Computed values

Q: What does ωB97X-D3(BJ) give for gaseous nPrCHO⁺ (doublet, cation of: butanal)?
A: The lowest net spin Nα − Nβ on one CH2 group (Hirshfeld partitioning) is 0.05, the highest Hirshfeld spin population on one CH2 group is 0.14, the Hirshfeld spin population on the CH group is 0.16 and the Hirshfeld spin population on the O atom is 0.62.

Q: What does ωB97X-D3(BJ) give for gaseous c-C4H6F2⁺ (doublet, cation of: 1,1-difluorocyclobutane)?
A: The lowest net spin Nα − Nβ on one CH2 group (Hirshfeld partitioning) is 0.06 and the highest Hirshfeld spin population on one CH2 group is 0.39.